First-principles data

At the r2SCAN+rVV10 level, a single adatom of Cu on the Ru(0001) substrate capped with one pseudomorphic Re layer (remark: the added element's arrangement is assumed) shows a dTS(ad–Re), shortest, lowest-barrier hop of 2.47 Å, a hTS of the easiest hop (zero at the clean surface's outermost atom) of 2.04 Å, a Bader charge in the transition state (TS) of the easiest hop of 0.05 e and an abs(μ_spin) on the adatom (Hirshfeld, easiest-hop saddle) of 0.00 Bohr magnetons. At the r2SCAN+rVV10 level, a lone Re adatom at an A-type step edge on the Re(0001) surface shows a shortest distance to an Re atom at the bottom of the step of 2.46 Å, a Bader partial charge at the base of the step of -0.15 e and a magnitude of the Hirshfeld spin moment at the step's foot of 0.00 Bohr magnetons.